Calculated properties

| Formula | System | Functional | Remark | Result |
|---|---|---|---|---|
| fluorinated α-phase Al2O3(0001) with 10.2 F per square nanometre | ligand transfer F* + CCl4 → Cl* + CFCl3, which hands Cl to a top Al atom (originally bonded to 2 O and 2 F), 1.37 nm² surface cell | r2SCAN+rVV10 | the starting site has a lower form | zero-point correction to the activation barrier (from the adsorbed state) -0.02 eV; zero-point correction to the transition-state energy (relative to the separated reactants) 0.00 eV; zero-point correction to the adsorption energy before reaction 0.02 eV; zero-point correction to the reaction energy (from the separated reactants to the separated products) 0.02 eV |
| F-terminated Ge(111) (one F per surface Ge atom) | etch step (*Ge)2GeF2 + H2O(g) → (*Ge)GeF2(OH) + *GeH (H2O breaking the Ge-Ge back bond; once the site has reacted with 1 F2), 1.25 nm² surface cell | r2SCAN+rVV10 | an adsorbed atom starts beneath the surface | zero-point correction to the activation barrier (from the adsorbed state) -0.17 eV; zero-point correction to the transition-state energy (relative to the separated reactants) -0.06 eV; zero-point correction to the adsorption energy before reaction 0.11 eV; zero-point correction to the reaction energy (from the separated reactants to the product) 0.01 eV |
| Si(100)-(2×1) with a monolayer of hydrogen (one H on every dimerized Si) | reaction Si-H* + GeBr4 → Si-GeBr3* + HBr (ligand exchange on a hydrogen-ended surface), 1.18 nm² supercell | r2SCAN+rVV10 | - | zero-point correction to the activation barrier (from the adsorbed state) -0.08 eV; zero-point correction to the transition-state energy (relative to the separated reactants) -0.08 eV; zero-point correction to the adsorption energy before reaction 0.01 eV; zero-point correction to the reaction energy (from the separated reactants to the separated products) -0.05 eV |
| clean m-ZrO2(-111) | ligand transfer O* + BF3 → O-BF2* + F*, which hands F to a top Zr atom (originally bonded to 6 O), 1.33 nm² surface cell | r2SCAN+rVV10 | the saddle covers only a later part of the step | zero-point correction to the activation barrier (from the adsorbed state) -0.02 eV; zero-point correction to the transition-state energy (relative to the separated reactants) 0.03 eV |
| Si0.5Ge0.5(100)-(2×1), with one Cl on each dimer atom | etch step (*Si)2GeCl2 + HCl(g) → (*Si)GeCl3 + *SiH (HCl breaking the Ge-Si back bond; once the site has reacted with 1 HCl), at the Ge that starts bonded to Cl at 2.17, Cl at 2.19, Si at 2.41 and Si at 2.43 Å, whose 2.43 Å bond breaks, 1.22 nm² cell | r2SCAN+rVV10 | includes the strain of a crowded layer; one random arrangement of the alloy | zero-point correction to the activation barrier (from the adsorbed state) -0.07 eV; zero-point correction to the transition-state energy (relative to the separated reactants) -0.05 eV; zero-point correction to the adsorption energy before reaction 0.02 eV; zero-point correction to the reaction energy (from the separated reactants to the product) 0.06 eV |
| clean InN(0001) with a 2×2 In-adatom reconstruction | reaction N2H4(g) → N2H3* + H* (dissociative adsorption; N2H3 goes to the In rest atom and H to the In adatom) at an adatom and the nearest rest atom (bare In and bare In), 1.30 nm² surface cell | r2SCAN+rVV10 | a structure isn't fully relaxed; its electronic state is in doubt; the surface has already gained unpaired spins | zero-point correction to the activation barrier (from the adsorbed state) -0.24 eV; zero-point correction to the adsorption energy before reaction 0.09 eV |
| amorphous SiO2 with 4.1 OH per nm² | reaction O-H* + O-GeCl3* → (O)2GeCl2* + HCl (later ligand exchange; following O-H* + GeCl4 → O-GeCl3* + HCl; the grafted Ge is bonded to one O of the surface), 1.45 nm² cell | r2SCAN+rVV10 | one patch of a glass that a learned potential made | zero-point correction to the activation barrier -0.12 eV; zero-point correction to the reaction energy (to the separated products) -0.13 eV |
| β-Si3N4(0001) slab capped with 6.0 NH2/nm² and 6.0 NH/nm² | etch step (*N)2(*NH)SiBr + HF(g) + H2O(g) → (*N)2(*NH)SiF + HBr(g) + H2O(g) (HF replacing Br, with H2O as the proton's relay), 1.50 nm² surface cell | r2SCAN+rVV10 | a proton is already shared or passed in the adsorbed state; the saddle covers only part of the step | zero-point correction to the activation barrier (from the adsorbed state) -0.03 eV |
| −1.5% in-plane-strained GaN(0001) surface covered with H apart from the reacting site | reaction NH3(g) + CH3* → NH2* + CH4(g) (exchange with a surface group; the molecule's H atom bonds to the surface group's C atom, and the rest of the molecule stays on the surface) at a surface Ga atom, H adatoms at 0.75 per surface atom, one of them on an adjacent Ga, 1.02 nm² cell | r2SCAN+rVV10 | - | zero-point correction to the activation barrier (from the adsorbed state) -0.17 eV; zero-point correction to the transition-state energy (relative to the separated reactants) -0.02 eV; zero-point correction to the adsorption energy before reaction 0.15 eV; zero-point correction to the reaction energy (from the separated reactants to the separated products) 0.04 eV |
| hydroxylated rutile SnO2 (110) surface with terminal and bridging OH densities of 4.7 and 4.7 nm⁻² respectively | reaction O-H* + O-Sn(OMe)3* → (O)2Sn(OMe)2* + MeOH (later ligand exchange; following O-H* + Sn(OMe)4 → O-Sn(OMe)3* + MeOH; the grafted Sn is bonded to one O and one OH of the surface), 1.29 nm² surface cell | r2SCAN+rVV10 | sensitive to the slab's thickness; the starting surface has a lower form | zero-point correction to the activation barrier -0.10 eV; zero-point correction to the reaction energy (to the separated products) -0.05 eV |
| hydroxylated HfO2(-111) (monoclinic) with 2.3 terminal OH, 2.3 bridging OH and 2.3 H2O per square nanometre | reaction O-H* + Ti(OiPr)4 → O-Ti(OiPr)3* + iPrOH (first ligand exchange), 1.31 nm² surface cell | r2SCAN+rVV10 | - | zero-point correction to the activation barrier (from the adsorbed state) -0.10 eV; zero-point correction to the transition-state energy (relative to the separated reactants) -0.09 eV; zero-point correction to the adsorption energy before reaction 0.01 eV; zero-point correction to the reaction energy (from the separated reactants to the separated products) 0.00 eV |
| otherwise clean GaAs(111)A-2×2 | reaction H2(g) + CH3* → H* + CH4(g) (exchange with a surface group; the molecule's H atom bonds to the surface group's C atom, and the rest of the molecule stays on the surface) at a surface Ga atom, a neighbouring As bears H, 1.66 nm² cell | r2SCAN+rVV10 | - | zero-point correction to the activation barrier (from the adsorbed state) 0.01 eV; zero-point correction to the transition-state energy (relative to the separated reactants) 0.06 eV; zero-point correction to the adsorption energy before reaction 0.05 eV; zero-point correction to the reaction energy (from the separated reactants to the separated products) 0.16 eV |